Crystal & Space group & System & Method & Result \\
\hline
TaTiSi2 & Cmmm & -1% biaxial strain in the (001) plane & PBEsol & mean density of states in a window of roughly ±0.2 eV centred on E$_{F}$ 0.536 states/eV per atom; energy relative to the unstrained structure 2.102 meV/atom; mean in-plane stress (negative in compression) -2.034 GPa \\
VMoS4 & - & sheet & LDA & mean density of states in a window of roughly ±0.2 eV centred on E$_{F}$ 0.506 states/eV per atom \\